Calculated properties

Within MACE-MPA-0 (machine-learned potential), MgCd3Zn2Te6 [Cm] is found to have a bulk modulus B0 of 37 GPa. Within PET-MAD-S 1.6 (machine-learned potential), CsSrSbBr6 [P312] is found to have a bulk modulus B0 of 11 GPa. Within Stillinger-Weber (force field), Zn7S3Te2Se2 [Imm2] is found to have a bulk modulus B0 of 88 GPa. Within DFT (PBEsol), Cs2K2CdAsP [R3m] is found to have a bulk modulus B0 of 15 GPa. Within MACE-MPA-0 (machine-learned potential), CaZnSi2N4 [I-4] is found to have a bulk modulus B0 of 161 GPa. Within PET-MAD-S 1.6 (machine-learned potential), Au8In [I4/mmm] is found to have a bulk modulus B0 of 111 GPa. Within DFT (PBEsol), Cu3Al4 [R-3m] is found to have a bulk modulus B0 of 114 GPa. Within SevenNet-0 (machine-learned potential), ScPd2In7 [I4/mmm] is found to have a bulk modulus B0 of 63 GPa. Within PET-MAD-S 1.6 (machine-learned potential), K4AgCl5 [I4] is found to have a bulk modulus B0 of 21 GPa. Sn2PtS3Se3 [P3m1] was studied in PBEsol+D3(BJ) (remark: doubtful: it relaxed to a cell whose proportions differ from the given one's by over 8%), where its bulk modulus B0 equals 56 GPa. Fe2Rh6B [Fm-3m] was studied in DFT (PBEsol), where its bulk modulus B0 equals 247 GPa. Within GFN1-xTB (tight binding), Ga4Al3P7 [I-4m2] is found to have a bulk modulus B0 of 69 GPa. Within DFT (PBEsol), CsClF2 [Pnnm] is found to have a bulk modulus B0 of 12 GPa. RuSn2 [I4/mcm] was studied in HSE06 hybrid DFT, where its bulk modulus B0 equals 141 GPa. NaHgPbSb [F-43m] was studied in DFT-LDA, where its bulk modulus B0 equals 44 GPa. NiBiTe [P3m1] was studied in DFT (PBEsol), where its bulk modulus B0 equals 57 GPa. Within MACE-MPA-0 (machine-learned potential), Cu2InSb [Pmc2_1] is found to have a bulk modulus B0 of 69 GPa. Within SevenNet-0 (machine-learned potential), Sc2Al3Si2 [C2/m] is found to have a bulk modulus B0 of 87 GPa. Within SevenNet-l3i5 (machine-learned potential), Sc3Ta2NbC6 [C2/m] is found to have a bulk modulus B0 of 214 GPa. Within DFT (PBEsol), CoCu3Al4 [P4/mmm] is found to have a bulk modulus B0 of 143 GPa. CdHg4SeS4 [P1] was studied in PET-OMAD-S (machine-learned potential), where its bulk modulus B0 equals 56 GPa. FePd3Pt [Cm] was studied in r2SCAN meta-GGA, where its bulk modulus B0 equals 198 GPa. Ti5Co6Cu [Immm] was studied in PET-OMat-S (machine-learned potential), where its bulk modulus B0 equals 163 GPa. Ba3SrCa2O6 [P-62m] was studied in SevenNet-0 (machine-learned potential), where its bulk modulus B0 equals 74 GPa.